Simulation summary

Q: What does r2SCAN+rVV10 give for CdMgTl2Br6 (R-3, no. 148)?
A: The band centre from the valence band top (filled shells, Br 4p) is -1.56 eV.

Q: What does r2SCAN meta-GGA give for GaTb3O6 (Cmc2_1, no. 36)?
A: The electron mass (along c) is 0.45 m_e, the electron mass (along a) is 0.47 m_e and the electron mass (along b) is 0.48 m_e.

Task: estimate the r2SCAN meta-GGA result for Ga3La3Si2 (Cmcm, no. 63).
Answer: interband ε2 (3 eV) 15 and interband ε2 (5 eV) 8.6

Q: What does r2SCAN meta-GGA give for M-YTaO4 (C2/c)?
A: The electrons per atom (filled shells, Y 4d) is 1.1, the band centre from the valence band top (filled shells, Y 4d) is -2.85 eV, the electrons per atom (filled shells, Ta 5d) is 2.4, the band centre from the valence band top (filled shells, Ta 5d) is -3.45 eV, the electrons per atom (filled shells, O 2p) is 4.9 and the band centre from the valence band top (filled shells, O 2p) is -2.15 eV.

Q: What does r2SCAN meta-GGA give for FePrSi (P4/nmm, no. 129)?
A: The net moment without 4f moments is 0.00 μB per formula unit.

Task: estimate the r2SCAN+rVV10 result for RhCdRbCl6 (P312, no. 149).
Answer: mean Bader basin volume (Rb) 28.5 Å³, mean Bader basin volume (Cd) 16.0 Å³, mean Bader basin volume (Rh) 13.2 Å³ and mean Bader basin volume (Cl) 30.1 Å³

Q: What does r2SCAN+U+rVV10 give for (VO)2F4·3H2O (C2/c, no. 15)?
A: The bulk over shear modulus is 1.76, the longitudinal sound speed is 4.92 km/s, the transverse sound speed is 2.80 km/s, the mean sound speed is 3.11 km/s, the Debye temperature is 442 K and the minimum lattice thermal conductivity is 1.3 W/(m K).

Task: estimate the r2SCAN+U result for MoCuF6 (P-1, no. 2).
Answer: elastic constant (C24) -5.1 GPa, elastic constant (C25) 4.6 GPa, elastic constant (C26) -0.4 GPa, elastic constant (C34) 12.9 GPa, elastic constant (C35) -9.3 GPa and elastic constant (C36) -8.2 GPa